Calculated properties

With r2SCAN, we obtain for ordered SiSe₀.₂₅S₁.₇₅ (space group C2) a magnetic moment per atom of 0.00 μB/atom.
Calculations on Ba₂SrBeO₄ (space group P2₁/c) with r²SCAN+rVV10 yield a calculated density of 5.53 g/cm^3, an energy relative to competing phases of 22 meV per atom and an E_coh of 5.66 eV/atom.
With r²SCAN+rVV10, we obtain for Na₂Si₂O₅ (space group P2/c) a bulk modulus K of 52 GPa.
With r2SCAN, we obtain for Ti₂PtB₂ (space group Cmmm) an atomic volume of 11.3 A^3/atom.
Calculations on the ordered Sr₀.₇₅Ca₂.₂₅N₂(101̄1) surface (space group R3̄) with r²SCAN+U yield a γ_surf of 0.84 J/m².
Calculations on the YAgCdF₆(101̄0) surface (space group P6̄) with r2SCAN (remark: may be polar) yield a γ_surf of 0.70 J/m².
Calculations on LaAlAs2 (space group I-42d) with HSE06+D3 yield a magnetic moment per atom of 0.00 μB/atom.
Calculations on Ag₁₁V₁₂IF₇₂ (space group Pm) with r2SCAN yield a magnetic moment per atom of 0.00 μB/atom.
Calculations on Rb₄La₄HfOsTa₆O₂₈ (space group Cm) with r²SCANh yield an atomic volume of 15.3 A^3/atom.
With r²SCAN+U+rVV10, we obtain for the Ti₂VO₆(100) surface (space group P4₂/mnm) a γ_surf of 1.23 J/m².
With r²SCANh, we obtain for Ag₂₄As₇PS₃₂ (space group Cm) a calculated density of 4.80 g/cm^3 and an energy relative to competing phases of -1 meV per atom.
With r2SCAN, we obtain for Chevrel-phase YbMo₆S₈ a formation energy from the elements of -1.04 eV/atom.
With HSE06, we obtain for CaGaGeN₃ (space group Cc) a magnetic moment per atom of 0.00 μB/atom.
With r2SCAN, we obtain for La₁₅TcO₁₅Se₄S₈F (space group Pm) an atomic volume of 20.4 A^3/atom.
With r²SCAN+rVV10, we obtain for LiBaAgSnS₄ (space group I4̄) an atomic volume of 24.0 A^3/atom.
With r2SCAN, we obtain for the Tb₂Ni₂O₇(211) surface (space group Fd3̄m) (NM calculation) an E_vac − E_F of 5.25 eV.